amorphous gallium zinc oxide with an atomic Ga:Zn ratio of 1:1, O atom (bonded to 1 Ga and 2 Zn; 3.05 Å from the defect) at an O vacancy (charge 0; the missing O was bonded to 1 Ga and 3 Zn; nearest metals Zn at 1.6 Å, Ga at 1.6 Å, Zn at 1.8 Å, Ga at 3.0 Å and Zn at 3.0 Å) / DFT (r2SCAN) (remark: such values missed their lab check; a learned potential made the glass) / oxygen-17 quadrupolar coupling C_Q: 3.39 MHz / η (EFG): 0.73
a shorted capacitor of polar (Pca21) Hf0.5Zr0.5O2 (001) between Mo(110) electrodes, 8 cation planes thick, ordered alloy, bcc Mo strained to fit the film, abrupt single-domain model, polarization counted from cubic fluorite, with Mo in place of all the outermost cations and 1 O added for each outermost cation at its top interface, polarized away from the top interface / PBEsol on r2SCAN+rVV10 geometries (remark: the same calculation in HSE06 missed its lab check; sensitive to spin; the film became distorted at an interface) / electron injection barrier at the electrode from which the polarization points away: 2.34 eV / electron SBH at the interface on the head side of the polarization vector: 1.17 eV / hole injection barrier at the electrode from which the polarization points away: 1.71 eV / φBp at the interface where P points from the film into the electrode: 2.88 eV
Al7BN8 (Cm), bismuth-on-aluminum substitution, ordered alloy, Wyckoff position 4b, coordinated by 4 N at an average distance of 1.88 Å / DFT (r2SCAN) / shortest Bi–N separation, defect charge +1: 2.09 Å / off-centre displacement of the Bi atom at charge +1: 0.13 Å / shortest Bi–N separation, defect charge 0: 2.14 Å / off-centre displacement of the Bi atom at charge 0: 0.17 Å / shortest Bi–N separation, defect charge -1: 2.19 Å / off-centre displacement of the Bi atom at charge -1: 0.24 Å
2H-molybdenum(IV) telluride (P63/mmc), hydrogen in an interstitial position / r2SCAN+rVV10 / Bader charge of the H atom in charge state +1: -0.37 e / Bader charge of the H atom in charge state 0: -0.33 e
amorphous gallium zinc oxide with an atomic Ga:Zn ratio of 1:2, Zn atom (bonded to 4 O at 1.95 to 2.00 Å), defect-free, melt-quenched sample 6 / LAK on r2SCAN geometries (remark: such values missed their lab check; a learned potential made the glass; the sign means little, as η is near 1) / ⁶⁷Zn quadrupole coupling constant (C_Q): -17.5 MHz
Ni/Cu(100) (single adatom, 1.5% biaxial tensile strain) / DFT (PBEsol) (remark: the same calculation in r2SCAN+rVV10 missed its lab check on metal adatoms) / adsorption energy referenced to the isolated gas-phase atom (negative if bound): -4.125 eV
monoclinic hafnium dioxide, tungsten-on-hafnium substitution paired with a lutetium-on-hafnium substitution, charge +1, atom: Lu with 7 O at 2.13 to 2.35 Å, part of the defect / PBEsol ΔSCF on r2SCAN geometries (remark: such values missed their lab check, which had only other elements) / Lu 4d core-level binding energy shift relative to substitutional Lu on the Hf site in charge state -1: 0.56 eV
Ru (P63/mmc), randomly placed Hf atoms on Ru sites, 12.0 per 100 lattice sites / r2SCAN on PBEsol geometries / approximate Ru share of the projected DOS at the Fermi level: 94 % / approximate Hf share of the projected DOS at the Fermi level: 6 %
bare (0001) face of beta-Si3N4, C atom (bonded to O and 2 Co, and to N of the surface) of intact adsorbed dicobalt hexacarbonyl tert-butylacetylene, surface coverage 0.67 nm⁻² / PBEsol ΔSCF on r2SCAN+rVV10 geometries (remark: not checked against measurements; the surface is metastable, as it has a lower form; partly dissociated, with a bond stretched by over 18%; at best metastable, as a reacted form is lower; a bond of the surface opens; less sure, as electrons probably drifted into a level that the hole pulls down) / core-level C 1s binding-energy shift (relative to C bonded to O and Co in gaseous CCTBA, a mean over 6 such atoms): -1.16 eV
clean GaN(10-10) with adsorbed CO2, non-dissociative adsorption, θ = 1.01 nm⁻² / r2SCAN+rVV10 / substrate deformation energy E_def,sub: 1.26 eV / adsorbate deformation energy: 2.80 eV / interaction energy (E_int) of the distorted fragments, adsorbate and surface: -5.88 eV / nonlocal vdW term of the adsorption energy: -0.22 eV / zero-point energy change upon adsorption (ΔZPE): 0.05 eV / largest harmonic wavenumber of the adsorbed species: 1520 1/cm
pristine (1-102) face of the α polymorph of Al2O3, ordered monolayer of the amine C12H27N (R-NH2 → RNH2*, R = dodecyl), packing density 2.74 molecules/nm², 2 per supercell / rev-vdW-DF2 (remark: this kind of calculation missed its lab check; such changes were mostly too negative) / work function change upon coating (vacuum level shift, no band bending): -2.04 eV
initially clean a-InGaZnO4 carrying 0.9 HBr per square nanometre, recoil ejection of Br from the surface, outermost Br atom with 2 Br-Zn bonds to the surface, 4.507 eV recoil along the outward surface normal, 1.16 nm² cell, 0 K, single trajectory / r2SCAN molecular dynamics (remark: the fragment may still share charge with the slab where its flight was stopped; a learned potential made the glass) / kinetic energy of Br along the surface normal at t = 16.3 fs: 3.90 eV / kinetic energy of Br along the surface normal at t = 34.3 fs: 2.91 eV / kinetic energy of Br along the surface normal at t = 53.8 fs: 2.09 eV / kinetic energy of Br along the surface normal at t = 77.8 fs: 1.44 eV / kinetic energy of Br along the surface normal at t = 107.8 fs: 1.04 eV